Simulation summary

Q: What does a mean-field microkinetic model on RPBE//rev-vdW-DF2 (worse than guessing on published processes) give for thermal Ir ALD on Ir(111) (Ir(hfac)(CO)2/purge/O2/purge/H2/purge) (doses: 10 Pa for 2 s then 100 Pa for 10 s then 100 Pa for 10 s, with 5 s purges, hfac: hexafluoroacetylacetonate) (remark: this model missed its lab check; the model has no sink for the precursor's carbon, so any that stays limits growth; etching; that may be false, as this functional puts deposition too far uphill; etching may be this functional's error)?
A: The net Ir growth per cycle (100 °C) is -40 atoms/nm², the net Ir growth per cycle (200 °C) is -1300 atoms/nm², the net Ir growth per cycle (300 °C) is -12000 atoms/nm² and the net Ir growth per cycle (400 °C) is -49000 atoms/nm².